Calculated properties

crystal, symmetry, case, theory, theoretical Eg^dir [eV], experiment
zinc-blende AlP, F-43m, -, GW (G0W0 from PBE), 4.128, "smallest direct gap 3.63 eV (zincblende, 4 K, optical)"
Al2As2Ga3Sb3, Imm2, sheared by +3.6% between the [001] and [010] axes, HSE06@PBE, 0.891, -
Al2AsP, R3m, -, GW (G0W0 from PBE), 2.963, -
AlAsInP, Pmm2, -, GW (G0W0 from PBE), 1.823, -
In5N7Y2, R-3m, -, DFT-LDA, 0.934, -
alpha-BaO8P2Sn, -, under uniaxial strain of +2.4% in the [001] direction, r2SCAN+D3(BJ)-ATM, 4.867, "unstrained BaO8P2Sn (C2/m): optical gap 3.65 eV (UV absorption edge, UV-Vis absorption)"
PtS4Zr, P2/m, -, GW (G0W0 from PBE), 1.540, -
Si5Sn, C2/m, -, HSE06@PBE, 0.905, -